{"compound": "Zr-Pd-Sn compound ZrPdSn", "space_group": "P6_3/mmc, no. 194", "system": "(11-20) surface, slab thickness = 9.3 Å", "method": "r2SCAN meta-GGA", "WF [eV]": 4.4}
{"compound": "Hf-Pd-In compound Hf2Pd3In", "space_group": "P-3m1, no. 164", "system": "(10-10) surface, slab thickness = 12.0 Å", "method": "r²SCAN+rVV10", "WF [eV]": 4.3}
{"compound": "SrAu5Zn", "system": "(100) film, about 11 Å thick", "method": "HSE06 hybrid DFT", "WF [eV]": 4.4}
{"compound": "Hf-Zn-In compound Hf2ZnIn", "space_group": "P4/mmm, no. 123", "system": "(110) surface, slab thickness = 10.7 Å", "method": "r2SCAN meta-GGA", "WF [eV]": 4.1}
{"compound": "Ca6Pd2Ge (calcium palladium germanide)", "space_group": "P-62m, no. 189", "system": "(10-10) surface, slab thickness = 20.1 Å", "method": "BEEF-vdW", "WF [eV]": 2.9}
{"compound": "Pd2Te3 (palladium telluride)", "space_group": "P-3m1, no. 164", "system": "(10-10) surface, slab thickness = 10.6 Å", "method": "HSE06 hybrid DFT", "WF [eV]": 4.9}
{"compound": "Au3Sn2Sb (gold tin antimonide)", "space_group": "C2/c, no. 15", "system": "(100) surface, slab thickness = 10.2 Å", "method": "HSE06 hybrid DFT", "WF [eV]": 4.3}
{"compound": "Ni8ZnSi2 (nickel zinc silicide)", "space_group": "Immm, no. 71", "system": "(001) surface, slab thickness = 10.6 Å", "method": "DFT-LDA", "WF [eV]": 5.2}
{"compound": "Ca2RuSi2 (calcium ruthenium silicide)", "space_group": "C2/m, no. 12", "system": "(010) surface, slab thickness = 8.5 Å", "method": "r2SCAN meta-GGA", "WF [eV]": 3.3}
{"compound": "Y-Ru-Cu compound Y5RuCu4", "space_group": "P4/mmm, no. 123", "system": "(110) surface, slab thickness = 4.8 Å", "method": "r2SCAN meta-GGA", "WF [eV]": 3.2}
{"compound": "PdHg", "space_group": "P213", "system": "(001) surface, 5.2 Å film", "method": "HSEsol+SOC", "WF [eV]": 4.5}
{"compound": "Ti2Se3", "space_group": "R-3c", "system": "(11-20) surface, 12.5 Å film", "method": "DFT (PBEsol)", "WF [eV]": 4.8}
{"compound": "CaPtZn3", "space_group": "Cmcm", "system": "(110) surface, 15.4 Å film", "method": "HSE06 hybrid DFT", "WF [eV]": 3.9}
{"compound": "Ca-Pd-Au compound Ca3Pd2Au", "space_group": "P4/mmm, no. 123", "system": "(110) surface, slab thickness = 4.9 Å", "method": "r2SCAN meta-GGA", "WF [eV]": 2.7}
{"compound": "V-Rh-Pt compound V5RhPt4", "space_group": "P4/mmm, no. 123", "system": "(101) surface, slab thickness = 10.6 Å", "method": "r²SCAN+SOC", "WF [eV]": 4.5}
{"compound": "Hf2InN", "space_group": "R3m", "system": "(11-20) surface, 6.4 Å film", "method": "r²SCAN+SOC", "WF [eV]": 3.4}
{"compound": "Ti-Al compound Ti2Al", "space_group": "Pnma, no. 62", "system": "(100) surface, slab thickness = 10.2 Å", "method": "r2SCAN meta-GGA", "WF [eV]": 3.7}
{"compound": "Ba-In-Ga compound BaIn2Ga", "space_group": "Amm2, no. 38", "system": "(010) surface, slab thickness = 5.0 Å", "method": "r2SCAN meta-GGA", "WF [eV]": 3.3}
{"compound": "Au-Ag-In compound AuAg3In", "space_group": "R3m, no. 160", "system": "(11-20) surface, slab thickness = 10.4 Å", "method": "DFT (PBEsol)", "WF [eV]": 4.3}
{"compound": "Rh-Sn compound Rh2Sn3", "space_group": "P6_3/mmc, no. 194", "system": "(11-20) surface, slab thickness = 4.2 Å", "method": "DFT (PBEsol)", "WF [eV]": 4.5}
{"compound": "Zr-Pt-Cu-Al compound ZrPtCuAl", "space_group": "F-43m, no. 216", "system": "(110) surface, slab thickness = 4.5 Å", "method": "r2SCAN meta-GGA", "remark": "doubtful", "WF [eV]": 4.0}
{"compound": "Fe-Ir compound Fe3Ir", "space_group": "Pmmn, no. 59", "system": "(100) surface, slab thickness = 8.0 Å", "method": "HISS", "remark": "doubtful: the result may owe much to the strain of another method's geometry", "WF [eV]": 4.8}
{"compound": "TaTe3 (tantalum telluride)", "space_group": "P2_1/m, no. 11", "system": "2D sheet, 1L", "method": "DFT-LDA", "WF [eV]": 4.6}
{"compound": "Pd3Se (palladium selenide)", "space_group": "Cmcm, no. 63", "system": "(110) surface, slab thickness = 4.5 Å", "method": "BLYP", "WF [eV]": 4.2}